Calculated properties

1. unmodified NiAl (110) surface, ordered monolayer of the phosphonic acid C18H39O3P (R-PO(OH)2 → RPO3* + H2, R = octadecyl), 3.46 molecules per nm², 2 per cell: BEEF-vdW on rev-vdW-DF2 geometries (remark: not checked against measurements; the molecules pull a cation off the surface, and may etch it) reaction energy per molecule relative to the uncoated surface and gas-phase molecules (negative = favorable) -3.60 eV
2. clean β-Ga2O3(010), ordered monolayer of the amine C4H11N (R-NH2 → RNH2*, R = butyl), 1.46 molecules per nm², 1 per cell: optB88-vdW on rev-vdW-DF2 geometries (remark: not checked against measurements; the uncoated surface has a lower, rebuilt form) reaction energy per molecule relative to the uncoated surface and gas-phase molecules (negative = favorable) -2.45 eV
3. (0001) face of 4H-SiC fully covered with OH, one on each surface Si atom, ordered monolayer of the silanetriol C12H12O3Si (O-H* + R-Si(OH)3 → O-Si(OH)2R* + H2O, R = biphenyl-4-yl), 4.07 molecules per nm², 2 per cell: BEEF-vdW on rev-vdW-DF2 geometries (remark: not checked against measurements; on the hexagonally stacked one of this polytype's two terraces; the silanes aren't cross-linked) reaction energy per molecule relative to the uncoated surface and gas-phase molecules (negative = favorable) -0.01 eV
4. uncoated rutile-phase TiO2(110), ordered monolayer of the thiol C11H25NS (R-SH → RS* + H*, R = 11-aminoundecyl, H* on a surface anion), 5.23 molecules per nm², 2 per cell: r²SCAN+rVV10 on rev-vdW-DF2 geometries (remark: not checked against measurements; sensitive to the slab's thickness; not every molecule is bonded to the surface; protons moved, so the layer isn't quite the equation's product) reaction energy per molecule relative to the uncoated surface and gas-phase molecules (negative = favorable) -1.68 eV